First-principles data

[BEEF-vdW] Zr4Co7Ge3Si3 (space group No. 160), point defect V_{Co}× (6-fold site), 34-atom supercell (remark: doubtful: the average over energy may be far from the value at the Fermi level itself, and can even change the other way): density of states within about 0.4 eV of the Fermi level = 0.546 states/eV per atom
[PBEsol] HfTiMo2W2O18 (space group No. 107) (remark: doubtful: two programs disagree under PBEsol): density of states within about 0.4 eV of the Fermi level = 0.492 states/eV per atom
[r2SCAN+rVV10+SOC] Y2TaPd9 (space group P4/mmm), neutral Pd vacancy (site 4 of 4), 24-atom cell: density of states within about 0.4 eV of the Fermi level = 0.203 states/eV per atom
[r2SCAN] L12 FePd3, point defect Pt_{Fe}, substituted fraction x = 1/8: density of states within about 0.4 eV of the Fermi level = 0.750 states/eV per atom, spin polarisation near the Fermi level = -43.82 %, net spin moment of the cell = 31.43 μB, largest spin moment on one atom = 3.586 μB
[r2SCAN] MoIr5Al4 (space group No. 123) (remark: doubtful): density of states within about 0.4 eV of the Fermi level = 0.263 states/eV per atom
[optB88-vdW] Sn4AsTe7 (space group No. 164), point defect P_{Te} (site 4 of 4), substituted fraction x = 1/21: density of states within about 0.4 eV of the Fermi level = 0.450 states/eV per atom
[r2SCAN] FePt3Ni3 (space group No. 8): density of states within about 0.4 eV of the Fermi level = 0.885 states/eV per atom, spin polarisation near the Fermi level = -57.55 %, largest spin moment on one atom = 3.168 μB
[HSE06] A15 Nb3Ge (space group Pm-3n), Ti substituting for Ge, 1 in 8: density of states within about 0.4 eV of the Fermi level = 0.807 states/eV per atom
[r2SCAN+rVV10] Ni5Si2 (space group No. 66): density of states within about 0.4 eV of the Fermi level = 0.567 states/eV per atom
[LDA] Y3InS (space group Cmcm), Se substituting for S, 1 in 6: density of states within about 0.4 eV of the Fermi level = 0.797 states/eV per atom
[PBEsol+SOC] ZrIrAs (space group P31m), neutral As-on-Ir antisite, 27-atom cell: density of states within about 0.4 eV of the Fermi level = 0.549 states/eV per atom
[r2SCAN+SOC] CaIn6Sn (space group No. 123), point defect V_{Ca}×, 32-atom supercell (remark: doubtful): density of states within about 0.4 eV of the Fermi level = 0.416 states/eV per atom
[r2SCAN] Ca3Cu7Ga2 (space group C2/m), neutral Cu vacancy (7-fold site), 36-atom cell: density of states within about 0.4 eV of the Fermi level = 0.446 states/eV per atom
[optB88-vdW] Ru2Ni5Ge2Si2 (space group No. 156): density of states within about 0.4 eV of the Fermi level = 0.579 states/eV per atom
[LDA] VHf2Se4S2 (space group C2/m): density of states within about 0.4 eV of the Fermi level = 0.463 states/eV per atom, spin polarisation near the Fermi level = 73.11 %, largest spin moment on one atom = 1.191 μB
[PBEsol] RbMnVBr6 (space group P312), neutral Br vacancy, 27-atom cell: density of states within about 0.4 eV of the Fermi level = 0.454 states/eV per atom, spin polarisation near the Fermi level = 100 %, net spin moment of the cell = 22 μB, largest spin moment on one atom = 4.429 μB
[BLYP+U] Fr2CuF5 (space group No. 123), point defect O_{F} (5-fold site), x_O = 20% (remark: doubtful): density of states within about 0.4 eV of the Fermi level = 0.323 states/eV per atom, spin polarisation near the Fermi level = -82.65 %, net spin moment of the cell = 3 μB
[optB88-vdW] ScCoAl5 (space group No. 123), point defect Au_{Co}, substituted fraction x = 1/4: density of states within about 0.4 eV of the Fermi level = 0.324 states/eV per atom
[r2SCAN+D3(BJ)] ZrTaSeTe3 (space group No. 156): density of states within about 0.4 eV of the Fermi level = 0.407 states/eV per atom
[SOGGA] Sn3Si2 (space group Imma): density of states within about 0.4 eV of the Fermi level = 0.138 states/eV per atom
[r2SCAN] Y4C2Te (space group P21/m): density of states within about 0.4 eV of the Fermi level = 0.465 states/eV per atom
[OFR2] Y3AlN (space group No. 221): density of states within about 0.4 eV of the Fermi level = 0.394 states/eV per atom
[r2SCAN] In6P2As3Sb (space group No. 10), point defect V_{P}×, 24-atom supercell: density of states within about 0.4 eV of the Fermi level = 0.321 states/eV per atom
[r2SCAN] Ta5Rh (space group No. 123), point defect Nb_{Ta} (site 2 of 3), substituted fraction x = 1/20: density of states within about 0.4 eV of the Fermi level = 0.787 states/eV per atom